First-principles data

According to Boltzmann equation in the hybrid HSE06, CrF₂ (P2₁/c, No. 14) (remark: without scattering by spins) has a maximum-to-minimum directional phonon thermal conductivity ratio at 300 K from HSE06 of 5, a κ_L along the lowest-κ_L direction (HSE06, 300 K) of 2.04 W m⁻¹ K⁻¹ and an average κ_L at 300 K (HSE06, BTE) of 5.82 W m⁻¹ K⁻¹.